Sc<sub>3</sub>AlO<sub>6</sub> [R-3, No. 148] by DFT-r2SCAN => compression modulus 194 GPa
BaNiH3 [P63/mmc] by DFT-r2SCAN => compression modulus 56 GPa
Ba<sub>3</sub>S<sub>4</sub>I<sub>2</sub> [C2/m, No. 12] by r2SCAN+rVV10 => compression modulus 21 GPa
Ti<sub>3</sub>C<sub>2</sub>N [P-3m1, No. 164] by DFT-r2SCAN => compression modulus 274 GPa
Co<sub>2</sub>Ga<sub>2</sub>Ge [P-3m1, No. 164] by DFT-r2SCAN => compression modulus 164 GPa
Mn<sub>2</sub>Fe<sub>5</sub> [P-1, No. 2] by DFT-r2SCAN => compression modulus 122 GPa
Ni5Ge [Cmme] by DFT-r2SCAN => compression modulus 211 GPa
Co<sub>4</sub>InGe<sub>3</sub> [R3, No. 146] by DFT-r2SCAN => compression modulus 155 GPa
Zr<sub>9</sub>O<sub>2</sub>N<sub>4</sub> [P-3c1, No. 165] by DFT-r2SCAN => compression modulus 199 GPa
PdGa<sub>2</sub> [Fm-3m, No. 225] by DFT-r2SCAN => compression modulus 111 GPa
Rb<sub>2</sub>AlH<sub>5</sub> [Pnma, No. 62] by DFT-r2SCAN => compression modulus 22 GPa
spinel MgRh<sub>2</sub>O<sub>4</sub> by DFT-r2SCAN => compression modulus 188 GPa
NdNiRu [Imma, No. 74] by DFT-r2SCAN => compression modulus 139 GPa
Zr<sub>4</sub>AsTe<sub>5</sub> [C2/m, No. 12] by r2SCAN+rVV10 => compression modulus 56 GPa
Ti<sub>4</sub>NiBi<sub>2</sub> [I4/mcm, No. 140] by DFT-r2SCAN => compression modulus 89 GPa
Mn<sub>2</sub>ZnN [Cmcm, No. 63] by DFT-r2SCAN => compression modulus 105 GPa